Calculated properties

Task: estimate the r²SCAN+D3(BJ) result for chromium(II) iodide (P2_1, monoclinic) (+4.5% biaxial strain parallel to (010), zero out-of-plane strain) (remark: doubtful).
Answer: electron effective mass m* 1.35 m0

Q: What does PBE give for rock-salt rubidium bromide?
A: The electron effective mass m* is 0.38 m0.

Task: estimate the rev-vdW-DF2 result for ferroelectric orthorhombic hafnium oxide (-0.8% uniaxial strain parallel to [010]) (remark: doubtful).
Answer: electron effective mass m* 1.68 m0

Task: estimate the PBE result for Hf3SrBa2O9 (P4/mmm, tetragonal).
Answer: electron effective mass m* 0.47 m0

Task: estimate the PBE+D3(BJ) result for W3MoSe8 (Pmm2) (remark: doubtful).
Answer: electron effective mass m* 0.74 m0

Task: estimate the PBEsol result for W3MoSe4Te4 (Pmm2) (-1% uniaxial strain along [001]).
Answer: electron effective mass m* 0.55 m0

Task: estimate the PBEsol result for a two-dimensional structure of GaIn3Se3S (biaxially strained in plane by +0.75%).
Answer: electron effective mass m* 0.20 m0

Q: What does PBEsol give for Sc2GeSiO7 (Cm, monoclinic) (in the unit cell of In2GeSiO7)?
A: The electron effective mass m* is 2.20 m0.